Simulation summary

At the PET-OMat-S (machine-learned potential) level, AgCuS [Cmcm] (remark: without LO-TO splitting) shows a highest Γ-point phonon frequency of 303 cm^-1.
According to SevenNet-0 (machine-learned potential), Sc2LuAlO6 [P-6m2] (remark: without LO-TO splitting) has a highest Γ-point phonon frequency of 790 cm^-1.
According to PET-OMat-S (machine-learned potential), In3Ga4AlN8 [Pm] (remark: without LO-TO splitting) has a highest Γ-point phonon frequency of 676 cm^-1.
At the PET-MAD-S 1.6 (machine-learned potential) level, TiW [Cmmm] (remark: without LO-TO splitting) shows a highest Γ-point phonon frequency of 226 cm^-1.
At the PET-MAD-S 1.6 (machine-learned potential) level, CSi5N8 [I-4] (remark: without LO-TO splitting) shows a highest Γ-point phonon frequency of 1001 cm^-1.
According to PET-MAD-S 1.6 (machine-learned potential), rocksalt TiN (+2% biaxial strain in the (001) plane, other dimensions held) (remark: without LO-TO splitting) has a highest Γ-point phonon frequency of 530 cm^-1.
According to DFT-PBEsol, ZrSi3O8 [Cmmm] (on the lattice of GeSi3O8) (remark: without LO-TO splitting) has a highest Γ-point phonon frequency of 1041 cm^-1.
At the DFT-PBEsol level, PtS [P42/mmc] (-1.5% biaxial strain in the (100) plane) (remark: without LO-TO splitting) shows a highest Γ-point phonon frequency of 494 cm^-1.
According to SevenNet-0 (machine-learned potential), Sc2GaBiO6 [Cm] (remark: without LO-TO splitting) has a highest Γ-point phonon frequency of 615 cm^-1.
According to DFT-PBEsol, ScInN2 [R-3m] (+1.6% biaxial strain in the (0001) plane) (remark: without LO-TO splitting) has a highest Γ-point phonon frequency of 562 cm^-1.
According to DFT-PBE, ordered Ga0.5Al0.5Sb [P-4m2] (remark: without LO-TO splitting) has a highest Γ-point phonon frequency of 315 cm^-1.
According to DFT-PBE, HfZr [P-6m2] (remark: without LO-TO splitting) has a highest Γ-point phonon frequency of 129 cm^-1.
At the DFT-r2SCAN level, Al3As2Sb [P3m1] (remark: without LO-TO splitting) shows a highest Γ-point phonon frequency of 375 cm^-1.
According to PET-OMat-S (machine-learned potential), Hf3VN4 [Imm2] (remark: without LO-TO splitting) has a highest Γ-point phonon frequency of 660 cm^-1.
At the SevenNet-l3i5 (machine-learned potential) level, HfTa2W2C5 [Imm2] (remark: without LO-TO splitting) shows a highest Γ-point phonon frequency of 621 cm^-1.
At the DFT-r2SCAN level, SnGeSi4 [P3m1] (remark: without LO-TO splitting) shows a highest Γ-point phonon frequency of 474 cm^-1.
According to DFT-PBEsol, ordered AlAs0.5Sb0.5 [R3m] (+2.4% biaxial strain in the (10-10) plane, other dimensions held) (remark: without LO-TO splitting) has a highest Γ-point phonon frequency of 333 cm^-1.
According to SevenNet-0 (machine-learned potential), RuNiCu [P3m1] (remark: without LO-TO splitting) has a highest Γ-point phonon frequency of 260 cm^-1.
At the WC level, Cs2LiLuCl6 [Fm-3m] (remark: without LO-TO splitting) shows a highest Γ-point phonon frequency of 287 cm^-1.
According to EAM (force field), TiCu [R-3m] (remark: doubtful: it relaxed to a cell whose proportions differ from the given one's by over 8%; without LO-TO splitting) has a highest Γ-point phonon frequency of 283 cm^-1.
At the DFT (LDA) level, Si3Ge5 [P-43m] (-1% biaxial strain in the (001) plane) (remark: without LO-TO splitting) shows a highest Γ-point phonon frequency of 416 cm^-1.
At the PBE+D4 level, BaHg [Pm-3m] (-1% biaxial strain in the (001) plane) (remark: without LO-TO splitting) shows a highest Γ-point phonon frequency of 76 cm^-1.
At the DFT-PBEsol level, ScBN2 [R3m] (remark: without LO-TO splitting) shows a highest Γ-point phonon frequency of 978 cm^-1.
According to PET-OMAD-S (machine-learned potential), MgHg2Te3 [P3m1] (remark: without LO-TO splitting) has a highest Γ-point phonon frequency of 258 cm^-1.
According to PET-OMat-S (machine-learned potential), Na2GeWSe6 [R3] (remark: without LO-TO splitting) has a highest Γ-point phonon frequency of 253 cm^-1.
At the MACE-MPA-0 (machine-learned potential) level, HgFeAl4S8 [F-43m] (remark: without LO-TO splitting) shows a highest Γ-point phonon frequency of 419 cm^-1.
At the DFT-r2SCAN level, MgSc2GeO6 [P21/c] (remark: without LO-TO splitting) shows a highest Γ-point phonon frequency of 713 cm^-1.
At the rVV10 level, 1T-TiSSe [P3m1] (remark: without LO-TO splitting) shows a highest Γ-point phonon frequency of 338 cm^-1.
According to DFT-PBEsol, Cd3F2Br4 [I4/mmm] (+2.4% biaxial strain in the (001) plane, other dimensions held) (remark: without LO-TO splitting) has a highest Γ-point phonon frequency of 469 cm^-1.
According to GFN1-xTB (tight binding), ordered Ga0.75Al0.25As [P3m1] (-0.75% uniaxial strain along [0001]) (remark: without LO-TO splitting) has a highest Γ-point phonon frequency of 334 cm^-1.
According to PET-OMat-S (machine-learned potential), FeSi-type RuSi [P213] (-1.5% uniaxial strain along [111]) (remark: without LO-TO splitting) has a highest Γ-point phonon frequency of 442 cm^-1.
At the MACE-MPA-0 (machine-learned potential) level, Mg2CdPb [Pmm2] (remark: without LO-TO splitting) shows a highest Γ-point phonon frequency of 181 cm^-1.